[DFT (r2SCAN)] Zr2FePd9 in P4/mmm: lattice constant a = 3.966 Å, lattice constant c = 11.82 Å
[DFT (r2SCAN)] Sr2Cu3ZnSn4 in P-4m2: density of states within about 0.4 eV of the Fermi level = 0.337 states/eV per atom
[DFT (LDA)] Ag9Cu in Pmmm: density of states within about 0.4 eV of the Fermi level = 0.263 states/eV per atom
[DFT (PBEsol)] ThCr2Si2-type HoFe2Si2 (remark: doubtful): density of states within about 0.2 eV of the Fermi level = 1.621 states/eV per atom
[hybrid DFT (HSE06)] Y3ScIn2N6 in Pmmm: calculated band gap = 1.73 eV
[DFT (PBEsol)] ordered Hf1.5Zr0.5BiAs in P3m1: density of states within about 0.4 eV of the Fermi level = 0.300 states/eV per atom
[DFT (r2SCAN)] Pd3NiSi4 in Pm, Ga on the Si site (site 2 of 4), 1/16 substitution: density of states within about 0.4 eV of the Fermi level = 0.268 states/eV per atom
[SG4] Pt7Ag4(001) slab in C2/m, thickness t = 6.7 Å: work function = 5.44 eV
[SevenNet-l3i5+D3(BJ) (machine-learned potential)] SrPb2F6 in Immm: volume = 17.2 Å³/atom
[DFT (PBEsol)] InMnI3(110) slab in C2/m, thickness t = 8.5 Å (remark: not the ground state): electron affinity = 4.48 eV
[DFT (PBEsol)] MoIr2Co in I4/mmm, neutral Co-on-Mo antisite defect, 32 atoms per supercell, pure elements as reference: defect formation energy = 1.11 eV
[HSE12] Pt6Ni5Al in C2/m, (100) surface, 6.5 Å film: density of states within about 0.2 eV of the Fermi level = 0.233 states/eV per atom, spin polarisation near the Fermi level = 17.94 %, largest spin moment on one atom = 1.456 μB